DFT results

LaSnF7 [P21/c] was studied in r2SCAN, where its electron effective mass equals 0.98 mₑ.
Ba5Sb8S17 [C2/c] was studied in r2SCAN+rVV10, where its electron effective mass equals 0.91 mₑ.
PdClF2 [P1] was studied in r2SCAN, where its electron effective mass equals 3.30 mₑ.
Within r2SCAN+rVV10, C6H10N2S2 [C2/c] is found to have an electron effective mass of 5.70 mₑ.
Within r2SCAN, PbCd2ZnF8 [P2/m] is found to have an electron effective mass of 0.93 mₑ.
Within r2SCAN+rVV10, Bi2S2ICl [Pmm2] is found to have an electron effective mass of 0.25 mₑ.
Rb2CuVCl6 [P-3m1] was studied in r2SCAN+U+rVV10, where its electron effective mass equals 1.60 mₑ.
C9H14AgN3O5 [P-1] was studied in r2SCAN+rVV10, where its electron effective mass equals 17.00 mₑ.
K2Cu2TiTe4 [C222] was studied in r2SCAN+rVV10, where its electron effective mass equals 0.91 mₑ.
Within r2SCAN+rVV10, C11H15N3O6 [P-1] is found to have an electron effective mass of 35.00 mₑ.
Within r2SCAN+U, NiCr3O6 [R3] is found to have an electron effective mass of 5.80 mₑ.
Within r2SCAN, Zn2Sn3O8 [C2/m] is found to have an electron effective mass of 0.25 mₑ.
Within r2SCAN+U+rVV10, CuCoBrCl3 [P1] is found to have an electron effective mass of 6.00 mₑ.
Within r2SCAN, NaVP2S6 [Fdd2] is found to have an electron effective mass of 32.00 mₑ.
CsPbTmBr6 [P312] was studied in r2SCAN+rVV10, where its electron effective mass equals 1.60 mₑ.
Within r2SCAN+rVV10, Tl3La2BiSe6 [C2/m] is found to have an electron effective mass of 0.26 mₑ.
Within r2SCAN, CsCuC2 [P42/mmc] is found to have an electron effective mass of 0.48 mₑ.
Y2CoCrO6 [P21/c] was studied in r2SCAN+U, where its electron effective mass equals 3.40 mₑ.
Ca2SnSe3 [P-3m1] was studied in r2SCAN+rVV10, where its electron effective mass equals 0.31 mₑ.
Within r2SCAN+rVV10, C12H12CdCl2N2 [C2/c] is found to have an electron effective mass of 8.30 mₑ.
Within r2SCAN, RuAsP [Pmn21] is found to have an electron effective mass of 0.74 mₑ.
Within r2SCAN+rVV10, Ba2SrSnSe4 [P2/m] is found to have an electron effective mass of 0.47 mₑ.
Within r2SCAN+rVV10, KHg2SnBr8 [P-1] is found to have an electron effective mass of 8.90 mₑ.
CsAgCl2 [Cmcm] was studied in r2SCAN+rVV10, where its electron effective mass equals 0.42 mₑ.